| formula | symmetry | theory | result |
|---|---|---|---|
| Cs2(H3PO4)(SeO4) | P2_1/c, monoclinic | r²SCAN | average electron effective mass 0.71 m0 |
| Ba2ZnGe2OS6 | P-421m | r²SCAN shifted to the HSE06 gap | index of refraction at 589 nm for light polarized perpendicular to the c-axis 2.15; refractive index for 589 nm light polarised parallel to the c-axis 2.24 |
| NpOF | Pmmn, orthorhombic | r²SCAN | E(VB) − E(VB−1) in the spin channel of the valence-band maximum 0.00 eV |
| cubic NaWO3 | - | r²SCAN+U | electric field gradient V_zz at Na 0.06 ×10²¹ V/m²; η_Q(Na) 0.00; abs(C_Q) for Na 0.162 MHz; highest NQR transition frequency for Na 0.081 MHz; electric field gradient V_zz at O 3.15 ×10²¹ V/m²; η_Q(O) 0.01 |
| CrMn3N | Pmn21 | r²SCAN | volume per atom 12.4 Å³/atom |
| Cu2Co3O8 | P-1 | r²SCAN+U | C24 -15.9 GPa; C25 -4.2 GPa; C26 6.5 GPa; C34 -7.5 GPa; C35 -9.8 GPa; C36 -3.1 GPa |
| Na2BaSiS4 | I-42m, tetragonal | r²SCAN | r2SCAN band gap without spin-orbit coupling 3.35 eV |
| Ag3ZnGa2 | Pmmn, orthorhombic | r²SCAN | ε″ (interband, 0.5 eV) 121; ε″ (interband, 0.75 eV) 64; ε″ (interband, 1 eV) 39; ε″ (interband, 1.25 eV) 35; ε″ (interband, 1.5 eV) 33; ε″ (interband, 2 eV) 21 |